Within DFT (LDA), As2S3O2 (space group No. 15) (remark: doubtful: it includes the strain energy of another functional's geometry) is found to have a formation energy from the elements of -0.4 eV per atom. Within PET-MAD-S 1.6 (machine-learned potential), W3MoSi2 (space group No. 42) is found to have a formation energy from the elements of -0.2 eV per atom. BaIrPb (space group P4/nmm) was studied in PET-MAD-S 1.6 (machine-learned potential), where its formation energy from the elements equals -0.3 eV per atom. Zr2Co2Ni (space group Immm) was studied in DFT (r2SCAN), where its formation energy from the elements equals -0.2 eV per atom. Within DFT-PBEsol, TaWFe2Co8 (space group P-4m2) is found to have a formation energy from the elements of 0.0 eV per atom. Within SCAN, Ga3SbAs4 (space group No. 156) (remark: doubtful: it includes the strain energy of another functional's geometry) is found to have a formation energy from the elements of -0.1 eV per atom. TiMnAu6 (space group No. 12) was studied in PET-OMat-S (machine-learned potential), where its formation energy from the elements equals -0.2 eV per atom. Within DFT (r2SCAN), Hg2Cd6S7Se (space group No. 156) is found to have a formation energy from the elements of -0.6 eV per atom. inverse Heusler Mn2FeGa (space group No. 216) was studied in RPA@PBEsol (remark: doubtful: it includes the strain energy of another functional's geometry), where its formation energy from the elements equals -0.1 eV per atom. Within hybrid DFT (HSE06), BaLi4Sb2 (space group No. 166) (remark: doubtful: it includes the strain energy of another functional's geometry) is found to have a formation energy from the elements of -0.9 eV per atom. Lu5Se4P (space group No. 139) was studied in DFT-PBEsol, where its formation energy from the elements equals -1.7 eV per atom. Ta2Co2AlBi (space group No. 122) was studied in DFT-PBEsol, where its formation energy from the elements equals -0.2 eV per atom. MoPt3Si2 (space group No. 123) was studied in DFT-PBEsol, where its formation energy from the elements equals -0.3 eV per atom. Hf3Pt2NiAl3 (space group P-62m) was studied in hybrid DFT (HSE06), where its formation energy from the elements equals -1.0 eV per atom. Within DFT-PBEsol, K5BiO5 (space group C2/m) is found to have a formation energy from the elements of -1.3 eV per atom. TiSnN2H2 (space group No. 99) was studied in MACE-MPA-0 (machine-learned potential), where its formation energy from the elements equals 0.0 eV per atom.